Computed values

| Crystal | System | Theory | Remark | Result |
|---|---|---|---|---|
| gas-phase reaction Mo(NEtMe)4 → Mo(NHMe)(NEtMe)3 + C2H4 | - | PBE0-D3(BJ) | - | size of the imaginary frequency along the reaction coordinate at the transition state 444 cm-1; C-H distance of the breaking bond at the TS 1.816 Å; N-C distance of the breaking bond at the TS 1.541 Å; interatomic distance between nitrogen and hydrogen in the transition state, for the bond that forms 1.109 Å |
| gas-phase reaction Sc(Me-amd)3 → Sc(CH3NC(CH2)NCH3)(Me-amd) + HMe-amd | HMe-amd: N,N'-dimethylacetamidine, Me-amd: N,N'-dimethylacetamidinate | PBE0-D3(BJ) | - | size of the transition state's single imaginary frequency 578 cm-1; length of the breaking C-H bond in the transition state 1.663 Å; length of the breaking Sc-N bond in the transition state 2.587 Å; N-H separation at the saddle point for the nascent bond 1.167 Å |
| the gas-phase reaction Si(vinyl)F3 → SiHF3 + C2H2 | - | PBE0-D3(BJ) | - | size of the imaginary frequency along the reaction coordinate at the transition state 711 cm-1; C-H distance of the breaking bond at the TS 1.632 Å; Si-C distance of the breaking bond at the TS 2.080 Å; interatomic distance between silicon and hydrogen in the transition state, for the bond that forms 1.547 Å |
| gas-phase reaction RuCp(allyl)(CO) + H2 → RuCpH(CO) + propene | - | PBE0-D3(BJ) | - | size of the imaginary frequency along the reaction coordinate at the transition state 1642 cm-1; breaking H-H bond length in the transition state 1.042 Å; Ru-C distance of the breaking bond at the TS 3.393 Å; interatomic distance between carbon and hydrogen in the transition state, for the bond that forms 1.493 Å; interatomic distance between ruthenium and hydrogen in the transition state, for the bond that forms 1.700 Å |
| the gas-phase reaction CrO2(OiPr)2 → CrO2H(OiPr) + Me2CO | - | PBE0-D3(BJ) | - | size of the imaginary frequency along the reaction coordinate at the transition state 239 cm-1; C-H distance of the breaking bond at the TS 1.903 Å; Cr-O distance of the breaking bond at the TS 2.151 Å; interatomic distance between chromium and hydrogen in the transition state, for the bond that forms 1.604 Å |
| gas-phase reaction Co(acac)(cod) + H2 → CoH(cod) + Hacac | acac: acetylacetonato, cod: 1,5-cyclooctadiene | PBE0-D3(BJ) | a ground state's spin is unsure | size of the imaginary frequency along the reaction coordinate at the transition state 341 cm-1; breaking H-H bond length in the transition state 1.122 Å; Co-O distance of the breaking bond at the TS 3.150 Å; interatomic distance between oxygen and hydrogen in the transition state, for the bond that forms 1.133 Å; interatomic distance between cobalt and hydrogen in the transition state, for the bond that forms 1.649 Å |
| gas-phase reaction Zn(NiPr2)2 → ZnH(NiPr2) + iPrN=CMe2 | - | PBE0-D3(BJ) | - | size of the imaginary frequency along the reaction coordinate at the transition state 695 cm-1; C-H distance of the breaking bond at the TS 1.618 Å; Zn-N distance of the breaking bond at the TS 2.030 Å; interatomic distance between zinc and hydrogen in the transition state, for the bond that forms 1.696 Å |
| gas-phase reaction SiMe3(OEt) + HF → SiMe3F + EtOH | - | PBE0-D3(BJ) | - | size of the imaginary frequency along the reaction coordinate at the transition state 322 cm-1; F-H distance of the breaking bond at the TS 1.353 Å; Si-O distance of the breaking bond at the TS 1.863 Å; interatomic distance between oxygen and hydrogen in the transition state, for the bond that forms 1.047 Å; interatomic distance between silicon and fluorine in the transition state, for the bond that forms 2.011 Å |
| gas-phase reaction Ni(EtCp)2 → Ni(EtCp)(CH3) + cyclo[C(CH2)CHCHCHCH] | - | PBE0-D3(BJ) | a bond opens before this saddle, over an unknown barrier | size of the transition state's single imaginary frequency 332 cm-1; breaking C–C bond length in the transition state 2.108 Å; length of the breaking Ni-C bond in the transition state 2.117 Å; Ni-C separation at the saddle point for the nascent bond 2.108 Å |
| gas-phase reaction B(OEt)3 + H2S → B(OEt)2(SH) + EtOH | - | PBE0-D3(BJ) | - | size of the imaginary frequency along the reaction coordinate at the transition state 767 cm-1; S-H distance of the breaking bond at the TS 1.729 Å; B-O distance of the breaking bond at the TS 1.519 Å; interatomic distance between oxygen and hydrogen in the transition state, for the bond that forms 1.132 Å; interatomic distance between boron and sulfur in the transition state, for the bond that forms 2.384 Å |
| gas-phase reaction Mo(acac)3 + NH3 → Mo(NH2)(acac)2 + Hacac | acac: acetylacetonato | PBE0-D3(BJ) | - | size of the imaginary frequency along the reaction coordinate at the transition state 354 cm-1; N-H distance of the breaking bond at the TS 1.649 Å; Mo-O distance of the breaking bond at the TS 2.247 Å; interatomic distance between oxygen and hydrogen in the transition state, for the bond that forms 1.062 Å; interatomic distance between molybdenum and nitrogen in the transition state, for the bond that forms 2.071 Å |
| gas-phase reaction TiBr4 + NH3 → TiBr3(NH2) + HBr | - | PBE0-D3(BJ) | - | size of the imaginary frequency along the reaction coordinate at the transition state 324 cm-1; N-H distance of the breaking bond at the TS 1.242 Å; Ti-Br distance of the breaking bond at the TS 3.737 Å; interatomic distance between bromine and hydrogen in the transition state, for the bond that forms 1.723 Å; interatomic distance between titanium and nitrogen in the transition state, for the bond that forms 1.970 Å |
| gas-phase reaction BMe2(iBu) → BHMe2 + Me2C=CH2 | - | ωB97M-V | - | size of the imaginary frequency along the reaction coordinate at the transition state 357 cm-1; C-H distance of the breaking bond at the TS 1.786 Å; B-C distance of the breaking bond at the TS 1.786 Å; interatomic distance between boron and hydrogen in the transition state, for the bond that forms 1.240 Å |
| gas-phase reaction Rh(EtCp)(C2H4)2 + NH3 → Rh(NH2)(C2H4)2 + EtCpH | - | PBE0-D3(BJ) | - | size of the imaginary frequency along the reaction coordinate at the transition state 409 cm-1; N-H distance of the breaking bond at the TS 1.688 Å; Rh-C distance of the breaking bond at the TS 3.391 Å; interatomic distance between carbon and hydrogen in the transition state, for the bond that forms 1.182 Å; interatomic distance between rhodium and nitrogen in the transition state, for the bond that forms 2.027 Å |
| gas-phase reaction GaMe2(OiPr) + H2O → GaMe(OH)(OiPr) + CH4 | - | PBE0-D3(BJ) | - | size of the imaginary frequency along the reaction coordinate at the transition state 1364 cm-1; O-H distance of the breaking bond at the TS 1.243 Å; Ga-C distance of the breaking bond at the TS 2.198 Å; interatomic distance between carbon and hydrogen in the transition state, for the bond that forms 1.420 Å; interatomic distance between gallium and oxygen in the transition state, for the bond that forms 1.961 Å |
| gas-phase reaction Lu(OEt)3 → LuH(OEt)2 + MeCHO | - | PBE0-D3(BJ) | - | size of the imaginary frequency along the reaction coordinate at the transition state 205 cm-1; C-H distance of the breaking bond at the TS 2.712 Å; Lu-O distance of the breaking bond at the TS 2.276 Å; interatomic distance between lutetium and hydrogen in the transition state, for the bond that forms 1.994 Å |
| gas-phase reaction Si(NEtMe)(OMe)3 → SiH(OMe)3 + MeN=CHMe | - | PBE0-D3(BJ) | - | size of the imaginary frequency along the reaction coordinate at the transition state 651 cm-1; C-H distance of the breaking bond at the TS 1.886 Å; Si-N distance of the breaking bond at the TS 1.852 Å; interatomic distance between silicon and hydrogen in the transition state, for the bond that forms 1.679 Å |
| the gas-phase reaction Ni(MeCp)2 + H2 → Ni(MeCp)H + MeCpH | - | PBE0-D3(BJ) | - | size of the imaginary frequency along the reaction coordinate at the transition state 1026 cm-1; breaking H-H bond length in the transition state 1.154 Å; Ni-C distance of the breaking bond at the TS 3.154 Å; interatomic distance between carbon and hydrogen in the transition state, for the bond that forms 1.306 Å; interatomic distance between nickel and hydrogen in the transition state, for the bond that forms 1.621 Å |
| gas-phase reaction ZrCl3(O2CH) → ZrHCl3 + CO2 | - | PBE0-D3(BJ) | - | size of the imaginary frequency along the reaction coordinate at the transition state 269 cm-1; C-H distance of the breaking bond at the TS 1.867 Å; Zr-O distance of the breaking bond at the TS 2.319 Å; interatomic distance between zirconium and hydrogen in the transition state, for the bond that forms 1.884 Å |
| gas-phase reaction Co(acac)3 + HF → CoF(acac)2 + Hacac | acac: acetylacetonato | PBE0-D3(BJ) | - | size of the imaginary frequency along the reaction coordinate at the transition state 126 cm-1; F-H distance of the breaking bond at the TS 0.958 Å; Co-O distance of the breaking bond at the TS 3.025 Å; interatomic distance between oxygen and hydrogen in the transition state, for the bond that forms 1.485 Å; interatomic distance between cobalt and fluorine in the transition state, for the bond that forms 2.735 Å |
| gas-phase reaction GaMe2(NEtMe) → GaMe2(NHMe) + C2H4 | - | PBE0-D3(BJ) | - | size of the imaginary frequency along the reaction coordinate at the transition state 709 cm-1; C-H distance of the breaking bond at the TS 1.754 Å; N-C distance of the breaking bond at the TS 1.541 Å; interatomic distance between nitrogen and hydrogen in the transition state, for the bond that forms 1.127 Å |
| gas-phase reaction Pb(OtBu)2 → Pb(OH)(OtBu) + Me2C=CH2 | - | PBE0-D3(BJ) | - | size of the imaginary frequency along the reaction coordinate at the transition state 1809 cm-1; C-H distance of the breaking bond at the TS 1.358 Å; O-C distance of the breaking bond at the TS 1.978 Å; interatomic distance between oxygen and hydrogen in the transition state, for the bond that forms 1.268 Å |
| gas-phase reaction WOF4 + NH3 → WOF3(NH2) + HF | - | PBE0-D3(BJ) | - | size of the imaginary frequency along the reaction coordinate at the transition state 321 cm-1; N-H distance of the breaking bond at the TS 1.492 Å; W-F distance of the breaking bond at the TS 2.252 Å; interatomic distance between fluorine and hydrogen in the transition state, for the bond that forms 1.031 Å; interatomic distance between tungsten and nitrogen in the transition state, for the bond that forms 2.023 Å |
| gas-phase reaction Ti(NEtMe)(OMe)3 → TiH(OMe)3 + MeN=CHMe | - | PBE0-D3(BJ) | - | size of the imaginary frequency along the reaction coordinate at the transition state 183 cm-1; C-H distance of the breaking bond at the TS 2.013 Å; Ti-N distance of the breaking bond at the TS 2.340 Å; interatomic distance between titanium and hydrogen in the transition state, for the bond that forms 1.758 Å |
| the gas-phase reaction Al(CH3CH(CH3)O)(CH3)2 → Al(CH3)3 + CH3CHO | - | PBE0-D3(BJ) | - | size of the transition state's single imaginary frequency 242 cm-1; breaking C–C bond length in the transition state 2.351 Å; length of the breaking Al-O bond in the transition state 1.899 Å; Al-C separation at the saddle point for the nascent bond 2.082 Å |
| gas-phase reaction MoOCl4 + HF → MoOFCl3 + HCl | - | PBE0-D3(BJ) | - | size of the imaginary frequency along the reaction coordinate at the transition state 514 cm-1; F-H distance of the breaking bond at the TS 1.158 Å; Mo-Cl distance of the breaking bond at the TS 2.721 Å; interatomic distance between chlorine and hydrogen in the transition state, for the bond that forms 1.542 Å; interatomic distance between molybdenum and fluorine in the transition state, for the bond that forms 2.110 Å |
| gas-phase reaction In(NEtMe) → InH + MeN=CHMe | - | PBE0-D3(BJ) | - | size of the imaginary frequency along the reaction coordinate at the transition state 533 cm-1; C-H distance of the breaking bond at the TS 1.852 Å; In-N distance of the breaking bond at the TS 2.438 Å; interatomic distance between indium and hydrogen in the transition state, for the bond that forms 1.950 Å |
| gas-phase reaction Ti(NHMe)(OMe)3 → TiH(OMe)3 + HN=CH2 | - | PBE0-D3(BJ) | - | size of the imaginary frequency along the reaction coordinate at the transition state 107 cm-1; C-H distance of the breaking bond at the TS 2.055 Å; Ti-N distance of the breaking bond at the TS 2.379 Å; interatomic distance between titanium and hydrogen in the transition state, for the bond that forms 1.746 Å |
| gas-phase reaction HfCp2(NMe2)2 → HfCp2H(NMe2) + MeN=CH2 | - | PBE0-D3(BJ) | - | size of the imaginary frequency along the reaction coordinate at the transition state 156 cm-1; C-H distance of the breaking bond at the TS 1.877 Å; Hf-N distance of the breaking bond at the TS 2.904 Å; interatomic distance between hafnium and hydrogen in the transition state, for the bond that forms 1.856 Å |
| gas-phase reaction Ti(NEtMe)(OMe)3 → Ti(NHMe)(OMe)3 + C2H4 | - | PBE0-D3(BJ) | - | size of the imaginary frequency along the reaction coordinate at the transition state 885 cm-1; C-H distance of the breaking bond at the TS 1.726 Å; N-C distance of the breaking bond at the TS 1.543 Å; interatomic distance between nitrogen and hydrogen in the transition state, for the bond that forms 1.139 Å |
| gas-phase reaction HfI4 + HF → HfFI3 + HI | - | PBE0-D3(BJ) | - | size of the imaginary frequency along the reaction coordinate at the transition state 615 cm-1; F-H distance of the breaking bond at the TS 1.239 Å; Hf-I distance of the breaking bond at the TS 3.074 Å; interatomic distance between iodine and hydrogen in the transition state, for the bond that forms 1.817 Å; interatomic distance between hafnium and fluorine in the transition state, for the bond that forms 2.051 Å |
| gas-phase reaction cyclo[CH(SiI3)CHCHCHCH] → cyclo[CHCHCHCHCHI] + SiI2 | - | PBE0-D3(BJ) | - | size of the transition state's single imaginary frequency 263 cm-1; length of the breaking Si-I bond in the transition state 3.418 Å; length of the breaking Si-C bond in the transition state 2.795 Å; C-I separation at the saddle point for the nascent bond 2.759 Å |